| Crystal | Symmetry | System | Functional | Remark | Result |
|---|---|---|---|---|---|
| hydroxylated monoclinic ZrO2(-111), with 4.5 bridging OH per nm² | - | reaction OH* + aniline → NHPh* + H2O (surface group's replacement), 1.33 nm² cell | r2SCAN+rVV10 | not checked against measurements; the product isn't quite the equation's | reaction energy (from the separated reactants to the separated products) 0.06 eV; reaction energy (from the separated reactants to the adsorbed products, before desorption) -1.19 eV; desorption energy of the gaseous product 1.26 eV |
| elementary step CH3NH2* + * → CH3* + NH2* on Si-terminated NiSi2(111) | - | - | rev-vdW-DF2 | - | C-N distance in the transition state (breaking bond) 2.19 Å; magnitude of the transition state's imaginary frequency (rigid slab) 526 cm-1; net Bader charge on the adsorbate in the transition state -0.42 e; zero-point correction to the forward barrier -0.15 eV |
| elementary step AlH(CH3)2F* + TaF4* → Al(CH3)2F* + TaHF4* on Al-terminated Al3Ta(110) | - | - | harmonic transition-state theory on RPBE//rev-vdW-DF2 | no saddle, as the path falls straight to the products | log10 of the forward rate constant in s⁻¹ (200 °C, per site at unit coverages) 4.7; log10 of the forward rate constant in s⁻¹ (300 °C, per site at unit coverages) 5.9; log10 of the forward rate constant in s⁻¹ (400 °C, per site at unit coverages) 6.7; log10 of the backward rate constant in s⁻¹ (300 °C, per site at unit coverages) 9.8 |
| amorphous Si3N4 with 4.3 NH2 and 4.3 NH per nm² | - | reaction [C4H7O2]* + Hf(NMe2)4 → NMe2* + [C4H7O2]Hf(NMe2)3 (Hf(NMe2)4 = tetrakis(dimethylamido)hafnium) at a full inhibitor layer of butanoic acid (bound by nPrCOOH + NH2* → C4H7O2* + NH3; 4.3 per nm²), less one molecule per cell,, 1.16 nm² cell, gas at 10 Pa | transition-state theory on r2SCAN+rVV10 | not checked against measurements; a higher saddle may lie on the way; its edge-sharing tetrahedra may be unusually reactive; one patch of a glass that a learned potential made; the slab has a lower form; with estimated vibrations | log10 of the prefactor of the reaction from the adsorbed state in s⁻¹ (250 °C) 8.6; log10 of the rate constant of the reaction from the adsorbed state in s⁻¹ (250 °C) -19.6 |
| amorphous In-Zn mixed oxide with a molar In-to-Zn ratio of 1:3 | - | Zn atom (bonded to 4 O; 3.10 Å from the defect) at an O vacancy holding one H (charge -1; as H on metal; the missing O was bonded to 2 In and 2 Zn; nearest metals Zn at 1.8 Å, In at 2.0 Å, In at 2.3 Å, Zn at 2.4 Å and Zn at 3.3 Å) | LAK on r2SCAN geometries | such values missed their lab check; a learned potential made the glass; it may ionize in a larger cell; metals trap two of the electrons, and in HSE06 such forms are almost never as stable as charge +1 | quadrupole coupling C_Q of ⁶⁷Zn 17.8 MHz |
| stack of α-In2Se3 (fourfold side down), α-In2Se3 (fourfold side down) and α-In2Se3 (fourfold side up) (bottom to top) in AbBcA CaAbC BaCcB stacking | - | atomic planes listed from the bottom, A/B/C for anions and a/b/c for cations | LDA | not checked against measurements; rough, as the gap is nearly or fully closed | mean electrostatic potential at layer 2's atoms minus layer 1's (from the bottom) -864.1 mV; mean electrostatic potential at layer 3's atoms minus layer 2's (from the bottom) 57.3 mV |
| OsSi | Pm-3m, No. 221 | antisite Os on the Si sublattice | PBEsol + dilute-defect thermodynamics with r2SCAN vibrations | not checked against measurements; uses lower magnetic states in which it wasn't relaxed | log10 of the equilibrium concentration per lattice site at 400 °C (stoichiometric crystal) -27.2; log10 of the equilibrium concentration per lattice site at 400 °C (0.2 at.% excess Os) -14.5; log10 of the equilibrium concentration per lattice site at 400 °C (0.2 at.% excess Si) -40.0 |
| gas-phase protolysis Pt(CH3)2(cod) + HCl → Pt(CH3)(cod)Cl + CH4 | - | cod: 1,5-cyclooctadiene | transition-state theory with Eckart tunneling on PBE0-D3(BJ)//ωB97X-D3(BJ) | the same calculation in ωB97M-V missed its lab check on rates | log10 of the rate constant in cm³ molecule⁻¹ s⁻¹ (100 °C, high-pressure limit) -18.5; log10 of the rate constant in cm³ molecule⁻¹ s⁻¹ (200 °C, high-pressure limit) -17.5; log10 of the rate constant in cm³ molecule⁻¹ s⁻¹ (300 °C, high-pressure limit) -16.8; log10 of the rate constant in cm³ molecule⁻¹ s⁻¹ (400 °C, high-pressure limit) -16.3 |
| TiO2 in the rutile structure with Ta on 1 of the Ti sites and N on 1 of the O sites in 16 formula units | - | clamped single-domain crystal at 0 K, lowest-energy atomic arrangement found, optimized at zero stress, space group Cm, referred to ideal rutile axes a ≤ b | r2SCAN+rVV10 with PBEsol's Born charges and ε∞ | this method missed its lab check; functionals disagree over twofold along one direction; functionals disagree on how polar it is; the cell is polar, so this may be a frozen ferroelectric's response; undoped rutile TiO2 comes out much too soft | lowest principal static permittivity 220; middle principal static permittivity 260; highest principal static permittivity 380 |
| Cl atom loss from gas-phase VO2Cl⁻ to give VO2⁻ | - | - | ωB97M-V//ωB97X-D3(BJ) | not checked against measurements; unsure, as CCSD(T) disagrees | dissociation energy at 0 K 5.38 eV |
| amorphous SiO2 with 4.1 OH/nm² | - | reaction O-H* + Ru(EtCp)2 → O-Ru(EtCp)* + EtCpH (Ru(EtCp)2 = bis(ethylcyclopentadienyl)ruthenium) at a full inhibitor layer of benzotriazole (bound by benzotriazole + OH* → C6H4N3* + H2O; 2.1 per nm²), 1.45 nm² of surface per supercell | rev-vdW-DF2//r2SCAN+rVV10 | not checked against measurements; an unconfirmed saddle; one patch of a glass that a learned potential made; the slab has a lower form | transition-state energy (relative to the separated reactants) 1.50 eV; activation barrier (from the adsorbed state) 2.46 eV |
| isolated neutral Rb–Y atom pair | - | head-on impact, CM-frame energies, lowest electronic state obtained | scalar-relativistic CCSD(T) | not checked against measurements | distance of closest approach (at 1 eV) 2.649 Å; distance of closest approach (at 3 eV) 2.269 Å; distance of closest approach (at 10 eV) 1.885 Å; distance of closest approach (at 30 eV) 1.544 Å; distance of closest approach (at 100 eV) 1.197 Å; distance of closest approach (at 300 eV) 0.904 Å |